When ThCu2Sb2 (#164) ((0001) plane strained biaxially by +2.25%, remaining dimensions unchanged) is calculated with HSE06, the N(E) within ~0.2 eV of E_F is 0.064 states/eV per atom. When Rh2CoGe (#139) is calculated with vdW-DF2, the N(E) within ~0.2 eV of E_F is 0.995 states/eV per atom, the Fermi-surface average of v_F is 2.658 10⁵ m/s, the spin polarization P close to the Fermi level is -36.53 % and the largest atomic spin magnetic moment is 1.659 Bohr magnetons.